Computed values

r²SCAN on r²SCAN+rVV10 geometries run on bare (010) face of beta-Ga₂O₃, surface Ga atom (bonded to 3 O, and to C of the adsorbate; 0.1 Å above the adsorbate-free surface's top heavy atom) beside reacted AlMe2Cl (split into CH3AlCl (on Ga and O) and CH3 (on Ga)), adsorbed at an areal density of 0.73/nm² (remark: the surface is metastable, as it has a lower form; other products may be lower) finished: Bader charge of Ga (ground state) = 1.67 e, Bader charge of Ga (with the core hole, counting its charge) = 2.03 e
DFT-r2SCAN run on GaP, In atom occupying a Ga lattice site (In_Ga), charge 0, atom: Ga with 4 P at 2.35 to 2.36 Å, 3.9 Å from the defect finished: Bader charge of Ga (ground state) = 0.80 e, change in the Bader charge of Ga (from the perfect crystal) = 0.00 e
r²SCAN on r²SCAN+rVV10 geometries run on clean GaN(101̄0) slab, surface Ga atom (bonded to 3 N, and to Cl of the adsorbate; 0.2 Å below the adsorbate-free surface's top heavy atom; one of 3 alike) beside reacted Si2Cl6 (split into Cl4Si2 (on Ga and N) and 2 × Cl (on Ga)), adsorbed at an areal density of 1.01/nm² (remark: other products may be lower) finished: Bader charge of Ga (ground state) = 1.56 e, Bader charge of Ga (with the core hole, counting its charge) = 1.85 e, range of the initial-state Ga 2p3/2 shifts over the like atoms (highest less lowest) = 0.70 eV